DFT results

| compound | space group | system | functional | remark | result |
|---|---|---|---|---|---|
| Ru2PAs | Pmc21 | (010) surface, 6.5 Å film | DFT-PBE | - | average distance from each atom to its closest neighbor 2.259 Å; film thickness t from the outermost nuclear positions 5.220 Å; closest atom–atom distance 2.182 Å |
| cubic InTe(0 0 1) surface | #225 | slab thickness = 15.7 Å | DFT-PBE | - | average distance from each atom to its closest neighbor 3.105 Å; film thickness t from the outermost nuclear positions 13.23 Å; closest atom–atom distance 3.041 Å |
| orthorhombic ordered Hf0.5Ti0.5O2(1 0 0) surface | #51 | slab thickness = 3.9 Å | DFT-PBEsol | - | average distance from each atom to its closest neighbor 1.898 Å; film thickness t from the outermost nuclear positions 2.410 Å; closest atom–atom distance 1.775 Å |
| orthorhombic Al2Ga2Sr(0 1 0) surface | #44 | slab thickness = 6.7 Å | DFT-PBEsol | - | average distance from each atom to its closest neighbor 2.762 Å; film thickness t from the outermost nuclear positions 4.748 Å; closest atom–atom distance 2.600 Å |
| orthorhombic AuPtLa2(0 1 0) surface | #38 | slab thickness = 3.9 Å | DFT-PBEsol | - | average distance from each atom to its closest neighbor 2.849 Å; film thickness t from the outermost nuclear positions 2.819 Å; closest atom–atom distance 2.823 Å |
| tetragonal Si4C(1 0 0) surface | #119 | slab thickness = 5.3 Å | DFT-PBEsol | - | average distance from each atom to its closest neighbor 2.069 Å; film thickness t from the outermost nuclear positions 4.569 Å; closest atom–atom distance 1.862 Å |
| YCuTe2 | P3m1 | (11-20) surface, 6.4 Å film | DFT-PBEsol | - | average distance from each atom to its closest neighbor 2.646 Å; film thickness t from the outermost nuclear positions 4.673 Å; closest atom–atom distance 2.515 Å |
| C3Si | R3m | (11-20) surface, 4.3 Å film | DFT-PBE | - | average distance from each atom to its closest neighbor 1.560 Å; film thickness t from the outermost nuclear positions 3.154 Å; closest atom–atom distance 1.425 Å |
| orthorhombic Ta2O5(0 1 0) surface | #65 | slab thickness = 19.5 Å | DFT-PBEsol | - | average distance from each atom to its closest neighbor 1.933 Å; film thickness t from the outermost nuclear positions 17.52 Å; closest atom–atom distance 1.880 Å |
| orthorhombic NiFeB2(1 0 0) surface | #31 | slab thickness = 9.2 Å | DFT-PBE | doubtful | average distance from each atom to its closest neighbor 1.938 Å; film thickness t from the outermost nuclear positions 7.725 Å; closest atom–atom distance 1.790 Å |
| trigonal Be2CaAs2(11-20) surface | #164 | slab thickness = 3.9 Å | DFT-r2SCAN | - | average distance from each atom to its closest neighbor 2.345 Å; film thickness t from the outermost nuclear positions 2.048 Å; closest atom–atom distance 2.207 Å |
| rhombohedral ordered AlAs0.5Sb0.5(11-20) surface | #160 | slab thickness = 4.2 Å | DFT-PBE | - | average distance from each atom to its closest neighbor 2.483 Å; film thickness t from the outermost nuclear positions 2.936 Å; closest atom–atom distance 2.420 Å |
| NbWSi4 | Cmmm | (100) surface, 9.1 Å film | DFT-PBEsol | - | average distance from each atom to its closest neighbor 2.579 Å; film thickness t from the outermost nuclear positions 6.969 Å; closest atom–atom distance 2.505 Å |
| YScAs2 | P4/mmm | (110) surface, 11.2 Å film | DFT-PBEsol | - | average distance from each atom to its closest neighbor 2.746 Å; film thickness t from the outermost nuclear positions 8.715 Å; closest atom–atom distance 2.643 Å |
| Mn2P2As3Cl3 | P31m | sheet, 2 layers | rev-vdW-DF2 | - | average distance from each atom to its closest neighbor 2.409 Å; out-of-plane distance between the outermost atoms 9.503 Å; mean layer spacing 5.430 Å |
| monoclinic AlBN2(0 1 0) surface | #8 | slab thickness = 6.7 Å | DFT-PBEsol | - | average distance from each atom to its closest neighbor 1.560 Å; film thickness t from the outermost nuclear positions 5.799 Å; closest atom–atom distance 1.341 Å |
| scheelite-type ZrSiO4(0 0 1) surface | - | slab thickness = 10.6 Å | DFT-PBE | - | average distance from each atom to its closest neighbor 1.743 Å; film thickness t from the outermost nuclear positions 9.687 Å; closest atom–atom distance 1.667 Å |
| monoclinic SnCuNiCo(0 1 0) surface | #11 | slab thickness = 6.4 Å | DFT-PBE | - | average distance from each atom to its closest neighbor 2.521 Å; film thickness t from the outermost nuclear positions 4.769 Å; closest atom–atom distance 2.354 Å |
| TiSiGe | P2/c | (001) surface, 4.2 Å film | DFT-PBEsol | - | average distance from each atom to its closest neighbor 2.484 Å; film thickness t from the outermost nuclear positions 3.190 Å; closest atom–atom distance 2.421 Å |
| orthorhombic Ni2PtFe3(1 0 0) surface | #65 | slab thickness = 7.3 Å | DFT-PBE | - | average distance from each atom to its closest neighbor 2.484 Å; film thickness t from the outermost nuclear positions 5.525 Å; closest atom–atom distance 2.434 Å |
| monoclinic ordered Hf0.5Ti0.5SeTe | #6 | nanosheet, 1 monolayer | r2SCAN+D3(BJ) | - | average distance from each atom to its closest neighbor 2.656 Å; out-of-plane distance between the outermost atoms 3.307 Å; lattice parameter along the a axis 3.760 Å; lattice constant b 6.507 Å |
| orthorhombic ordered Al0.5In1.5SbBi | #42 | nanosheet, 1 monolayer | PBE+D3(BJ) | - | average distance from each atom to its closest neighbor 2.887 Å; out-of-plane distance between the outermost atoms 3.825 Å; lattice parameter along the a axis 8.715 Å; lattice constant b 9.281 Å |
| orthorhombic TaTiGe2(0 1 0) surface | #38 | slab thickness = 9.1 Å | DFT-PBE | - | average distance from each atom to its closest neighbor 2.663 Å; film thickness t from the outermost nuclear positions 7.438 Å; closest atom–atom distance 2.612 Å |
| Ru | - | film, in (10-10) orientation,, thickness of about 12 Å, with substitution of the outermost Ru by Ni | DFT-PBEsol | - | average distance from each atom to its closest neighbor 2.563 Å; out-of-plane distance between the outermost atoms 9.575 Å; distance from a substituted site to the nearest host atom in the film 2.494 Å |
| monoclinic ordered Sc0.6Al0.4N(1 0 0) surface | #12 | slab thickness = 4.4 Å | DFT-PBEsol | - | average distance from each atom to its closest neighbor 1.950 Å; film thickness t from the outermost nuclear positions 3.216 Å; closest atom–atom distance 1.830 Å |
| rhombohedral Sc2F3Br3 | #146 | nanosheet, 2L | PBE+D3(BJ) | - | average distance from each atom to its closest neighbor 2.284 Å; out-of-plane distance between the outermost atoms 8.266 Å; mean layer spacing 5.643 Å |
| hexagonal CrMo3N4(11-20) surface | #187 | slab thickness = 7.0 Å | DFT-PBEsol | doubtful | average distance from each atom to its closest neighbor 2.026 Å; film thickness t from the outermost nuclear positions 5.589 Å; closest atom–atom distance 1.875 Å |
| beta-HgS(1 1 0) surface | #216 | slab thickness = 6.3 Å | DFT-PBEsol | - | average distance from each atom to its closest neighbor 2.490 Å; film thickness t from the outermost nuclear positions 4.459 Å; closest atom–atom distance 2.464 Å |
| HfVS4 | P2/m | sheet, 4 layers | PBE+D3(BJ) | - | average distance from each atom to its closest neighbor 2.409 Å; out-of-plane distance between the outermost atoms 19.80 Å; mean layer spacing 5.606 Å |
| trigonal MgCd2SeTe2(11-20) surface | #156 | slab thickness = 4.5 Å | DFT-PBE | - | average distance from each atom to its closest neighbor 2.667 Å; film thickness t from the outermost nuclear positions 2.971 Å; closest atom–atom distance 2.542 Å |
| Ru2PtNi | P3m1 | (11-20) surface, 8.1 Å film | DFT-PBEsol | - | average distance from each atom to its closest neighbor 2.491 Å; film thickness t from the outermost nuclear positions 6.745 Å; closest atom–atom distance 2.386 Å |
| monoclinic VZrS2Se2 | #6 | nanosheet, 1 monolayer | PBE+D3(BJ) | - | average distance from each atom to its closest neighbor 2.462 Å; out-of-plane distance between the outermost atoms 3.137 Å; lattice parameter along the a axis 3.489 Å; lattice constant b 6.042 Å |